{"compound": "wurtzite AlN with 12.5% Ga and 12.5% La on the cation sublattice", "system": "zero external stress, random alloy modelled by one Al36Ga6La6N48 SQS, no domain walls", "method": "r2SCAN meta-GGA", "remark": "not checked against measurements", "C11 [GPa]": 301, "C12 [GPa]": 128, "C13 [GPa]": 105, "C33 [GPa]": 308, "C44 [GPa]": 84}
{"compound": "scandium-doped Hf0.5Zr0.5O2 in the polar Pca2_1 phase, Sc on 12.5% of cation sites with compensating V_O on 3.12% of O sites", "system": "coherently strained (001) film, 0% biaxial, disorder represented by one Hf14Zr14Sc4O62 quasirandom cell, single ferroelectric domain, 1-axis long, 3-axis parallel to the fluorite-referenced polarization", "method": "DFT-LDA", "remark": "not checked against measurements; the polar phase is strongly distorted", "C11 [GPa]": 354, "C22 [GPa]": 420, "C33 [GPa]": 423, "C23 [GPa]": 144, "C13 [GPa]": 117, "C12 [GPa]": 149}
{"compound": "wurtzite GaN with 16.7% La on the cation sublattice", "system": "film orientation (0001), +2% biaxial strain, single quasi-random Ga40La8N48 supercell, mono-domain", "method": "r2SCAN meta-GGA", "remark": "not checked against measurements", "C11 [GPa]": 236, "C12 [GPa]": 100, "C13 [GPa]": 91, "C33 [GPa]": 267, "C44 [GPa]": 71}
{"compound": "strontium-doped HfO2 in the polar Pca2_1 phase, Sr on 3.12% of cation sites with compensating V_O on 1.56% of O sites", "system": "coherently strained (111) film, +2% biaxial, disorder represented by one Hf31SrO63 quasirandom cell, single ferroelectric domain, 1-axis long, 3-axis parallel to the fluorite-referenced polarization", "method": "r²SCAN+rVV10", "remark": "not checked against measurements", "C11 [GPa]": 308, "C22 [GPa]": 374, "C33 [GPa]": 375, "C23 [GPa]": 113, "C13 [GPa]": 83, "C12 [GPa]": 112}
{"compound": "wurtzite ZnO with Mg on 16.7% of the cation sites", "system": "(0001) film at -1% biaxial strain, one quasi-random Zn40Mg8O48 cell, single domain", "method": "r2SCAN meta-GGA", "remark": "not checked against measurements", "C11 [GPa]": 211, "C12 [GPa]": 128, "C13 [GPa]": 113, "C33 [GPa]": 231, "C44 [GPa]": 38}
{"compound": "vacancy-compensated Mg-doped wurtzite Al0.67Sc0.33N (Mg on 18.8% of cation sites, vacancies on 6.25% of N sites)", "system": "zero external stress, random alloy modelled by one Al23Sc16Mg9N45 SQS, no domain walls", "method": "r2SCAN meta-GGA", "remark": "not checked against measurements", "C11 [GPa]": 236, "C12 [GPa]": 121, "C13 [GPa]": 104, "C33 [GPa]": 117, "C44 [GPa]": 83}
{"compound": "wurtzite AlN with Ca on 16.7% of the cation sites and Hf on 16.7% of the cation sites", "system": "(0001) film at +1% biaxial strain, one quasi-random Al32Ca8Hf8N48 cell, single domain", "method": "DFT (PBEsol)", "remark": "not checked against measurements", "C11 [GPa]": 251, "C12 [GPa]": 123, "C13 [GPa]": 111, "C33 [GPa]": 186, "C44 [GPa]": 83}
{"compound": "wurtzite Al0.67Sc0.33N with 2.08% Ca and 2.08% Ti on the cation sublattice", "system": "zero external stress, random alloy modelled by one Al30Sc16TiCaN48 SQS, no domain walls", "method": "DFT (PBEsol)", "remark": "not checked against measurements", "C11 [GPa]": 286, "C12 [GPa]": 147, "C13 [GPa]": 132, "C33 [GPa]": 173, "C44 [GPa]": 95}
{"compound": "wurtzite GaN with 33.3% Sc on the cation sublattice", "system": "film orientation (0001), 0% biaxial strain, single quasi-random Ga32Sc16N48 supercell, mono-domain", "method": "r²SCAN+rVV10", "remark": "not checked against measurements", "C11 [GPa]": 287, "C12 [GPa]": 143, "C13 [GPa]": 125, "C33 [GPa]": 234, "C44 [GPa]": 78}
{"compound": "polar o-Hf0.5Zr0.5O2 with 6.25% of the cations replaced by Si", "system": "coherently strained (001) film, -2% biaxial, disorder represented by one Hf15Zr15Si2O64 quasirandom cell, single ferroelectric domain, 1-axis long, 3-axis parallel to the fluorite-referenced polarization", "method": "r2SCAN meta-GGA", "remark": "not checked against measurements", "C11 [GPa]": 353, "C22 [GPa]": 395, "C33 [GPa]": 415, "C23 [GPa]": 142, "C13 [GPa]": 109, "C12 [GPa]": 154}
{"compound": "polar orthorhombic (Pca21) ZrO2", "system": "(011) film at 0% biaxial strain, single domain, axis 1 the long one and 3 along the polarization as counted from fluorite", "method": "r2SCAN meta-GGA", "remark": "not checked against measurements", "C11 [GPa]": 357, "C22 [GPa]": 388, "C33 [GPa]": 381, "C23 [GPa]": 126, "C13 [GPa]": 103, "C12 [GPa]": 137}
{"compound": "wurtzite Al0.67Sc0.33N with Mg on 6.25% of the cation sites and compensating vacancies on 2.08% of the N sites", "system": "stress-free, one quasi-random Al29Sc16Mg3N47 cell, single domain", "method": "HSE06 hybrid DFT", "remark": "not checked against measurements", "C11 [GPa]": 287, "C12 [GPa]": 141, "C13 [GPa]": 124, "C33 [GPa]": 181, "C44 [GPa]": 96}